{"formula": "α-cristobalite SiO₂(101) slab bearing 4.9 single silanols (≡Si-OH) per square nanometer of surface", "case": "band of the O-H stretch of weakly hydrogen-bonded OH bonded to Si (the lower in wavenumber of 2 such; one mode per cell) at the reacting site after the step O-Ru(C5H5)* + HCOOH → O-Ru(O2CH)* + CpH (earlier: RuCp2 binds at O-H and loses Cp as CpH), simulation cell of 1.6 nm²", "xc": "r²SCAN+rVV10", "remark": "not checked against measurements; the product may have lower forms", "infrared intensity per cell for polarization perpendicular to the surface [km/mol]": 0.4}
{"formula": "tetragonal tantalum trialuminide", "sg": "I4/mmm", "case": "D0₂₂, (001)[010] shear, other stress components relaxed", "xc": "RPBE", "remark": "the same calculation in r2SCAN missed its lab check; in r2SCAN an instability sets in before the peak", "theoretical strength in shear τth (first local maximum of the Cauchy stress) [GPa]": 16.0}
{"formula": "hafnium zirconate", "sg": "Pc", "case": "Ti dopant on a Hf site neighboring an Al dopant on a Zr site, polar orthorhombic phase, Hf and Zr in alternate (001) planes, charge 0, spin 1/2, about C1 symmetry, nucleus: Hf with 7 O at 2.00 to 2.31 Å, 2.31 Å from the atom with the most spin", "xc": "HSE06", "remark": "a lower, rearranged state exists; the isotropic part lacks core polarization", "isotropic hyperfine coupling constant of ¹⁷⁷Hf [MHz]": -12.7, "¹⁷⁷Hf dipolar HFC A_dip (A∥ = A_iso + 2A_dip) [MHz]": -0.25}
{"formula": "an extra Re atom in amorphous Ti47N33O20", "case": "relaxed from the largest voids, mean over sites", "xc": "r2SCAN", "remark": "this method missed its lab check; a learned potential made the glass; a lower path may be missing; other atoms move most in some hops; single hops understate the barrier to diffusion", "lowest hopping barrier (single jump) [eV]": 2.02, "saddle-point solution energy of the lowest-barrier hop vs. bulk Re [eV]": 4.06}
{"formula": "layered hexagonal (held flat) GaN with Be on 8.33% of the cation sites and Sn on 8.33% of the cation sites", "case": "stress-free, one quasi-random Ga40Be4Sn4N48 cell", "xc": "r2SCAN", "remark": "not checked against measurements", "total energy difference with respect to the wurtzite phase [meV per formula unit]": 429.0}
{"formula": "gas-phase proton-transfer reaction WO(OH)₃F + H₂O → WO(OH)₄ + HF", "xc": "ωB97X-D3(BJ)", "singlet TS entropy relative to isolated reactants (T = 298 K, p = 1 bar) [J/(mol K)]": -161.4, "zero-point vibrational energy contribution to the enthalpy of activation from separated reactants along the singlet path [kJ mol⁻¹]": 4.7}
{"formula": "the gas-phase ligand exchange SiH2I2 + TiCl4 → SiHClI2 + TiHCl3", "xc": "ωB97M-V//ωB97X-D3(BJ)", "remark": "not checked against measurements", "298 K reaction enthalpy [kJ mol⁻¹]": 71.6, "reaction Gibbs free energy (T = 100 °C, p = 1 bar) [kJ mol⁻¹]": 63.8, "reaction Gibbs free energy (T = 200 °C, p = 1 bar) [kJ mol⁻¹]": 61.7, "reaction Gibbs free energy (T = 300 °C, p = 1 bar) [kJ mol⁻¹]": 59.6, "reaction Gibbs free energy (T = 400 °C, p = 1 bar) [kJ mol⁻¹]": 57.5}
{"formula": "amorphous InZnO_x (In/Zn = 1/3)", "case": "Zn atom (bonded to 4 O; 3.34 Å from the defect) at interstitial H (charge -1; as a hydroxyl; nearest metals Zn at 2.5 Å, In at 2.5 Å, Zn at 2.6 Å, In at 2.7 Å and Zn at 2.7 Å)", "xc": "LAK on r²SCAN geometries", "remark": "such values missed their lab check; a learned potential made the glass; it may ionize in a larger cell; metals trap two of the electrons, and in HSE06 such forms are almost never as stable as charge +1", "⁶⁷Zn quadrupole coupling constant (C_Q) [MHz]": 37.1}
{"formula": "gaseous InH2(OH)", "case": "name: dihydrido(hydroxo)indium", "xc": "binary-encounter-Bethe (BEB) theory on G0W0 levels//ωB97X-D3(BJ)", "remark": "this method missed its lab check", "maximum total electron-impact ionization cross section [Å²]": 7.22}
{"formula": "monoclinic HfO2", "sg": "P21/c", "case": "C on O's site next to Sc on Hf's site, charge 0, spin 1/2, on the O site with 3 Hf at a mean 2.08 Å, about C1 symmetry, nucleus: O with 3 Hf at 2.04 to 2.11 Å, 2.73 Å from the atom with the most spin", "xc": "r²SCAN on HSE06 geometries", "remark": "in a test radical the isotropic part was over 25% off the all-electron value", "¹⁷O A_iso [MHz]": -14.7, "¹⁷O anisotropic HFCC A_aniso (A∥ = A_iso + 2A_aniso) [MHz]": -6.54}
{"formula": "Si(111) slab with every first-layer Si singly terminated by H", "case": "surface Si atom (bonded to 3 Si, and to C of the adsorbate; level with the adsorbate-free surface's top heavy atom) beside reacted CH2 (turned into CH3 (with H from the slab, on Si)), coverage 0.87 × 10¹⁴ cm⁻²", "xc": "r²SCAN ΔSCF on r²SCAN+rVV10 geometries", "remark": "other products may be lower", "Si 2p3/2 binding energy (referenced to the vacuum level of the adsorbate-free surface, calibrated to one measured line) [eV]": 104.17, "XPS chemical shift of Si 2p3/2 from the substrate component [eV]": 0.18, "initial-state part of BE(Si 2p3/2) − BE(substrate Si 2p3/2) [eV]": -0.07, "final-state contribution to the Si 2p3/2 core-level shift relative to the substrate peak [eV]": 0.25}
{"formula": "reaction SiH₂I₂* → SiHI₂* + H* on Ni-terminated δ-Ni₂Si(100) (axes b < a < c) precovered with 2.9 PF₃ per nm²", "case": "A = 1.05 nm²", "xc": "rev-vdW-DF2", "remark": "the layer rearranges into a higher form than its reference, and a lower one may exist", "breaking Si-H bond distance at the TS [Å]": 1.97, "TS imaginary mode frequency with a frozen slab (absolute value) [1/cm]": 302, "q_ads(TS), net Bader charge [e]": 0.13, "zero-point energy correction to the forward activation energy [eV]": -0.07}
{"formula": "interstitial hydrogen in amorphous indium gallium zinc oxide (In:Ga:Zn = 1:2:1)", "case": "171-atom supercell, sample 6, EF at the CBM, referenced to ½H₂", "xc": "DD-PBE0", "remark": "a learned potential made the glass; the activation energy is too high, to judge by measurements", "ΔEf(min) + ΔEm(long-range) for charge state +1 [eV]": 0.60}
{"formula": "anatase TiO₂ co-doped with 1 Al and 1 V on Ti sites per 16 formula units", "case": "minimum-energy configuration found, unstressed, SG Pm, ideal anatase axes a ≤ b, single-domain, T = 0 K, clamped strain", "xc": "r²SCAN+rVV10 with PBEsol's Born charges and ε∞", "remark": "this method missed its lab check; the cell is polar, so this may be a frozen ferroelectric's response", "directionally averaged static relative permittivity εr": 55.6, "static relative permittivity along the a axis": 88.5, "static permittivity in the b direction": 48.1, "εc(0)": 30.1}
{"formula": "otherwise bare β2(2×4)-reconstructed GaAs(001) surface", "case": "reaction PH3(g) + Cl* → PH2* + HCl(g) (exchange with a surface group; the molecule's H atom bonds to the surface group's Cl atom, and the rest of the molecule stays on the surface) at a surface Ga atom at the trench's edge, As-H at a neighbouring site, 2.55 nm² periodic surface cell", "xc": "r²SCAN+rVV10", "zero-point vibrational energy (ZPVE) correction to the barrier height, measured from the adsorbed state [eV]": -0.15, "zero-point vibrational contribution to the energy of the activated complex, relative to the separated reactants [eV]": -0.06, "change in the pre-reaction adsorption energy on including ZPE [eV]": 0.08, "zero-point vibrational energy (ZPVE) correction to the reaction energy between separated reactants and separated products [eV]": -0.03}
{"formula": "pristine Ru(0001) slab", "case": "band of the C-H stretch of CH3 bonded to C (the lower in wavenumber of 2 such; 2 modes per cell) at the reacting site after the step SiH3(NiPr2) → SiH3* + NiPr2*, simulation cell of 1.0 nm²", "xc": "PBEsol", "remark": "such values missed their lab check in r2SCAN+rVV10; the product may have lower forms", "intensity-weighted mean harmonic frequency [1/cm]": 2742}
{"formula": "Si interstitial near the SiO₂/Si₃N₄ interface", "case": "6.6 Å from interface 2 on the amorphous Si₃N₄ side, 4 N neighbours at q = +4, 1 H, 2 N and 1 Si neighbours at q = -2", "xc": "TASK", "remark": "one site in one model; its rebonding leaves an atom further out short of a bond; the defect moves or rebonds away from this site; not converged with the cell's size; the same calculation in HSE06 missed its lab check", "trap energy ET − EV for the +2/0 transition, with respect to the a-Si₃N₄ valence band [eV]": 1.55}
{"formula": "first intermediate (INT1) of the GeH₂F-SiH₃ + HF₂⁻ reaction in water (Ge–Si bond cleavage, cluster model of SiGe)", "case": "3 further explicit waters, etchant at 1 mol/L, associative path; at this point: adduct", "xc": "ωB97M-V/SMD//B3LYP-D4", "Wiberg bond order between the central Ge and the leaving Si": 0.98, "IAO charge on the central Ge atom [e]": 0.70, "charge of the departing Si atom in the intrinsic atomic orbital basis [e]": 0.42}
{"formula": "bare (1̄11) surface of monoclinic ZrO₂", "case": "ligand transfer O* + PCl3 → O-PCl2* + Cl*, which hands Cl to a top Zr atom (originally bonded to 6 O), cell area 1.33 nm²", "xc": "r²SCAN+rVV10", "remark": "not checked against measurements; the ligand ends on another atom", "energy change of reaction from isolated reactants to product, best site found [eV]": -3.02}
{"formula": "diamond-cubic germanium", "case": "In at a substitutional site neighboring C at a substitutional site, at the measured lattice, charge -1, C3v symmetry, local vibrational mode: the highest of 2, 2-fold degenerate", "xc": "r2SCAN", "ω_harm [1/cm]": 545, "harmonic wavenumber for a supercell of 64 lattice sites with single-k-point sampling [1/cm]": 534, "ω_harm (¹²C → ¹³C at the defect's C) [1/cm]": 525}
{"formula": "unfunctionalized (0001) face of hexagonal La₂O₃", "case": "C atom (bonded to 3 H and C) of intact adsorbed EtSH, coverage 0.83 × 10¹⁴ cm⁻²", "xc": "r²SCAN ΔSCF on r²SCAN+rVV10 geometries", "remark": "not checked against measurements; at best metastable, as a reacted form is lower", "initial-state part of the C 1s shift (relative to C bonded to 3 H and C in gaseous EtSH) [eV]": 0.29}
{"formula": "a-In–Ga–Zn–O with cation ratio In:Ga:Zn = 3:1:2", "case": "O atom (neighbours Zn at 1.91 Å (which has 4 O), Zn at 1.92 Å (4 O), In at 2.07 Å (5 O)), non-defective cell, melt-quench realization 5, spectrum broadened by 1 eV, photon energies calibrated using the experimental ZnO peak", "xc": "r²SCAN with half a core hole", "remark": "not checked against measurements; a learned potential made the glass", "O K-edge XAS cross section at the maximum of the sole peak [Mb]": 1.33}
{"formula": "the reaction Al(CH3CH(CH2)CH3)2(Me-amd)* → Al(CH3CH(CH2)CH3)2* + Me-amd* on Al/Cu-terminated η2-CuAl(001) (axes b < c < a)", "case": "Me-amd: N,N'-dimethylacetamidinate", "xc": "harmonic transition-state theory on r²SCAN+rVV10//rev-vdW-DF2", "remark": "the same calculation in rev-vdW-DF2 missed its lab check on barriers; no saddle, as the path falls straight to the products", "common logarithm of the rate constant of the back reaction in s⁻¹ per site, at 300 °C and unit coverages": 7.9, "log10 of the reactive sticking probability at 300 °C": 0.0}
{"formula": "Ir(CH₂CHCH₂)(CH₂CCH₂) adsorbed on an IrSi(011) slab (axes b < a < c), Si-terminated and precovered with 15.3 Si per nm²", "case": "A = 1.57 nm²", "xc": "rev-vdW-DF2", "remark": "this method missed its lab check on clean surfaces; the surface itself rearranges; the layer is metastable; it binds differently on the clean surface", "ΔE_ads relative to the clean surface (positive = weaker adsorption) [eV]": -0.59}
{"formula": "low-density non-crystalline InGaZnO₄ (mass density 5.53 g/cm³)", "case": "O atom (bonded to 3 Ga; to 1 In and 3 Ga without the defect; 3.71 Å from the defect) at an O vacancy with one H 4.3 Å away (charge +1; as H on metal; the missing O was bonded to 3 Ga and 1 Zn; the metals nearest to the vacant site are Ga at 2.1 Å, Zn at 2.2 Å, Ga at 2.4 Å, Ga at 2.5 Å and Ga at 3.1 Å)", "xc": "r2SCAN", "remark": "not checked against measurements; a learned potential made the glass; the structure isn't a minimum in HSE06; without the cell's charged background, about 0.2 eV higher per unit of positive charge; with the core hole its sign may differ", "O 1s binding energy shift without final-state effects, relative to the O average in the defect-free film [eV]": -0.42, "initial-state contribution to the O 1s binding energy shift, referenced to the same atom with no defect present [eV]": -0.57}
{"formula": "pristine copper (111) substrate", "case": "C atom (bonded to H and 2 C, and to Cu of the surface; one of 2 alike) of intact adsorbed tricarbonyl(1,3-cyclohexadiene)ruthenium, coverage 1.14 × 10¹⁴ cm⁻²", "xc": "RPBE ΔSCF on r²SCAN+rVV10 geometries", "remark": "its lab check passed, but had no case like this; partly dissociated, with a bond stretched by over 18%; at best metastable, as a reacted form is lower", "BE(C 1s) relative to the Fermi edge with single-line experimental calibration [eV]": 283.74}
{"formula": "wurtzite gallium mononitride", "sg": "P6₃mc", "case": "F in an interstitial position neighboring a Ca dopant on a Ga site, charge -1, spin 1/2, about C1 symmetry, nucleus: Ca with 1 F at 2.19 Å and 4 N at 2.22 to 2.40 Å, part of the defect, 2.4 Å from the atom with the most spin", "xc": "HSE06", "remark": "the isotropic part lacks core polarization", "⁴³Ca hyperfine tensor eigenvalue of smallest absolute value [MHz]": -4.65, "⁴³Ca hyperfine tensor eigenvalue of intermediate absolute value [MHz]": -4.82, "largest principal ⁴³Ca hyperfine interaction constant by absolute value [MHz]": -16.6}
{"formula": "regular Si-N bond at the nitrogen-treated SiO₂/4H-SiC interface, polar faces", "case": "1.2 Å into the 4H-SiC from interface 2, the C face, (000-1), of 4H-SiC against nitrided SiO2, total charge 0, reaction: among the atoms of Si-N + H2O, a step that breaks O-H and forms N-H and Si-O", "xc": "HISS", "remark": "one path at one site in one model; not checked against measurements", "energy of the initial state with respect to the neutral site plus free H₂O [eV]": 1.09, "EFS relative to neutral site + H₂O(g) [eV]": 1.16}
{"formula": "hexagonal niobium disilicide", "sg": "P6₂22", "case": "P bound to the Nb vacancy, P in a Nb vacancy surrounded by 4 Nb and 9 Si, Si host atoms displaced from ideal sites, vacancy creation included, P supplied by PH₃ decomposition to H₂, removed Nb to pure Nb", "xc": "PBEsol on rescaled r²SCAN geometries", "remark": "not checked against measurements", "solution energy E_sol excluding zero-point energy [eV]": 4.05, "ΔE_sol (with r2SCAN ZPE correction) [eV]": 3.87}
{"formula": "4H-carborundum", "sg": "P6₃mc", "case": "Cl dopant on a C site neighboring a Be dopant on a Si site, 4H polytype, charge 0, spin 1/2, on the hexagonal site of C and the quasi-cubic site of Si, about C1 symmetry, nucleus: C with 4 Si at 1.83 to 1.90 Å, 1.83 Å from the atom with the most spin, the lower in isotropic coupling's size of 2 such", "xc": "PBEsol on HSE06 geometries", "¹³C isotropic hyperfine parameter a_iso [MHz]": 22.1, "dipolar part of the ¹³C hyperfine interaction, (A∥ − A_iso)/2 [MHz]": 1.98, "Voronoi spin population of the atom [electrons]": 0.029}
{"formula": "amorphous GaZnO_x (Ga/Zn = 1/5)", "case": "O atom (bonded to 4 Zn; 2.88 Å from the defect) at an O vacancy holding two H (charge +2; as one H on metal and a hydroxyl; the missing O was bonded to 2 Ga and 1 Zn; nearest metals Ga at 1.7 Å, Zn at 2.0 Å, Ga at 2.9 Å, Zn at 3.0 Å and Ga at 3.3 Å)", "xc": "r2SCAN", "remark": "such values missed their lab check; a learned potential made the glass", "oxygen-17 quadrupolar coupling C_Q [MHz]": 2.57, "ηQ": 0.54}
{"formula": "shorted metal-ferroelectric-metal structure of Pca2_1 HfO₂(001) with Hf-terminated HfN(111) as top and bottom electrodes", "case": "8 cation layers, rock-salt HfN strained to match the film, abrupt interfaces, single domain, polarization referenced to cubic fluorite", "xc": "RPBE on r²SCAN+rVV10 geometries", "remark": "the same calculation in HSE06 missed its lab check; the electrode is strained by up to 5.8%", "electron Schottky barrier height with polarization pointing away from the interface [eV]": 1.02, "n-type SBH (polarization into the interface) [eV]": 1.74, "p-type SBH (polarization away from the interface) [eV]": 3.57, "hole barrier Φh at the interface with positive bound polarization charge [eV]": 2.86}